compound & system & method & remark & result \\
\hline
bare W(110) & reaction [C4H9S]* + TaCl5 → Cl* + [C4H9S]TaCl4 at a full inhibitor layer of butanethiol (bound by BuSH → C4H9S* + ½ H2; 6.1 per nm²), 1.48 nm² cell, gas at 10 Pa & transition-state theory on rev-vdW-DF2//r2SCAN+rVV10 & not checked against measurements; from a constrained structure, not a true saddle; the final products' energy is unknown; with estimated vibrations & log10 of the net rate per site in s⁻¹ at 250 °C, ignoring competing reactions -31.3; log10 of the net rate per site in s⁻¹ at 400 °C, ignoring competing reactions -24.5; log10 of the net rate per site in s⁻¹ at 550 °C, ignoring competing reactions -20.2 \\
clean Ru(0001) & reaction Ru(EtCp)2 → C14H17Ru* + H* (by C-H scission; Ru(EtCp)2 = bis(ethylcyclopentadienyl)ruthenium) at a full inhibitor layer of benzenethiol (bound by PhSH → C6H5S* + ½ H2; 1.9 per nm²), cell footprint 1.57 nm² & r2SCAN+rVV10 & the inhibitors move aside, over an unknown barrier & net Bader charge of the reacting Ru atom at the TS 0.10 e; net Bader charge of the reacting C atom at the TS -0.25 e; net Bader charge of the reacting H atom at the TS -0.04 e \\
bare TiN(100) & MoO2Cl2 adsorbed on a full inhibitor layer of 1,3-diisopropylimidazol-2-ylidene (bound by IiPr → C9H15N2* + ½ H2; 1.7 per nm²), 1.78 nm² cell & r2SCAN+rVV10 & its electronic state is in doubt & shortest distance from the molecule's Mo to the surface's N 2.15 Å; shortest distance from the molecule's O to the surface's Ti 1.89 Å; h(Mo) of the precursor above the uppermost heavy atom of the unperturbed layer -2.5 Å; net QTAIM (Bader) charge of the adsorbed species -1.51 e \\
a-HfO$_2$ (6.7 OH/nm²) & reaction O-H* + ZrCp(NMe2)3 → O-Zr(C5H5)(NMe2)2* + HNMe2 (ZrCp(NMe2)3 = (cyclopentadienyl)tris(dimethylamido)zirconium) at a full inhibitor layer of (dimethylamino)trimethylsilane (bound by SiMe3(NMe2) + H* → SiC3H9* + C2H7N; 2.5 per nm²), less one molecule per cell,, cell footprint 1.19 nm² & r2SCAN+rVV10 & not checked against measurements; a higher saddle may lie on the way; an unconfirmed saddle; one patch of a glass that a learned potential made & transition-state energy referenced to the reactants at infinite separation -0.55 eV; barrier height measured from the adsorbed state 0.59 eV \\
amorphous Si$_3$N$_4$, surface groups: 4.3 NH$_2$/nm² + 4.3 NH/nm² & reaction Ir(MeCp)(chd) → Ir(MeCp)* + chd (Ir(MeCp)(chd) = (1,3-cyclohexadiene)(methylcyclopentadienyl)iridium), supercell area 1.16 nm², p$_{gas}$ = 10 Pa & transition-state theory on r2SCAN+rVV10 & this method missed its lab check on sticking probabilities; a higher saddle may lie on the way; a lower path may exist; its edge-sharing tetrahedra may be unusually reactive; one patch of a glass that a learned potential made; the saddle covers only part of the step; the slab has a lower form; with estimated vibrations & log10 of the net rate per site in s⁻¹ at 150 °C, ignoring competing reactions -29.2; log10 of the net rate per site in s⁻¹ at 250 °C, ignoring competing reactions -24.1; log10 of the net rate per site in s⁻¹ at 350 °C, ignoring competing reactions -20.6; log10 of the net rate per site in s⁻¹ at 450 °C, ignoring competing reactions -18.0 \\
(0001)-oriented 4H-SiC whose topmost Si atoms each carry one chemisorbed H & reaction Si-H* + Hf(MeCp)2Me(OMe) → Si-Hf(MeCp)2(OMe)* + CH4 (Hf(MeCp)2Me(OMe) = methoxo(methyl)bis(methylcyclopentadienyl)hafnium), cell footprint 0.98 nm² & HSE06-D3(BJ)//r2SCAN+rVV10 with a ωB97M-V cluster correction & not checked against measurements; on the hexagonally stacked one of this polytype's two terraces & reaction energy with the products still adsorbed, referenced to the separated reactants -0.05 eV; reaction energy including product desorption, relative to the separated reactants 0.15 eV; product desorption energy 0.21 eV \\
clean Cu(111) & reaction Ru(tmm)(CO)3 → Ru(tmm)(CO)2* + CO* (Ru(tmm)(CO)3 = tricarbonyl(trimethylenemethane)ruthenium) at a full inhibitor layer of 1-hexyne (bound by BuCCH → C6H9* + ½ H2; 6.1 per nm²), supercell area 1.48 nm², p$_{gas}$ = 10 Pa & transition-state theory on rev-vdW-DF2//r2SCAN+rVV10 & not checked against measurements; a surface atom is drawn up, over an unknown barrier; from a constrained structure, not a true saddle; its electronic state is in doubt; the final products' energy is unknown; with estimated vibrations & log10 of the net rate per site in s⁻¹ at 150 °C, ignoring competing reactions -38.9; log10 of the net rate per site in s⁻¹ at 250 °C, ignoring competing reactions -31.7; log10 of the net rate per site in s⁻¹ at 350 °C, ignoring competing reactions -26.8 \\
methylated a-SiO$_2$ slab modeling SiOCH, bearing 2.8 Si-CH$_3$ groups and 1.4 OH groups per nm² & reaction C2H3O2* + HCl → AcOH + Cl* at a full inhibitor layer of acetic acid (bound by AcOH + OH* → C2H3O2* + H2O; 0.7 per nm²), cell footprint 1.45 nm² & HSE06-D3(BJ)//r2SCAN+rVV10 & r2SCAN+rVV10 missed its lab check on layers' densities and losses; a higher saddle may lie on the way; one patch of a glass that a learned potential made; the saddle covers only part of the step; the slab may have a lower form & barrier height measured from the adsorbed state 0.67 eV; transition-state energy referenced to the reactants at infinite separation 0.29 eV \\
amorphous MoO$_3$ slab with a surface OH density of 4.1 per nm², modeling the native oxide on molybdenum & reaction C4H12NOSi* + H2O → C4H13NOSi + OH* at a full inhibitor layer of bis(dimethylamino)dimethylsilane (bound by SiMe2(NMe2)2 + H* → SiC4H12N* + C2H7N; 2.0 per nm²), cell footprint 1.46 nm² & r2SCAN+rVV10 & this method missed its lab check on layers' densities and losses; one patch of a glass that a learned potential made & reaction energy including product desorption, relative to the separated reactants 0.80 eV \\
clean Mo(110) & reaction [C8H17O3P]H* + MoCl5 → [C8H17O3P]MoCl4* + HCl at a full inhibitor layer of octylphosphonic acid (bound by OctPO3H2 → PC8H18O3* + ½ H2; 5.9 per nm²), less one molecule per cell,, supercell area 1.54 nm², p$_{gas}$ = 10 Pa & transition-state theory on optB88-vdW//r2SCAN+rVV10 & not checked against measurements; a higher saddle may lie on the way; each molecule is taken to wait as the bound ion; from a constrained structure, not a true saddle; the adsorbed precursor is ionized, so this holds only at about one per cell; the reference layer relaxed to a lower form; with estimated vibrations & Arrhenius activation energy at 400 °C, relative to the adsorbed state 1.71 eV; log10 k$_{fwd}$ (k$_{fwd}$ in s⁻¹, adsorbed reactant) at 400 °C -0.8 \\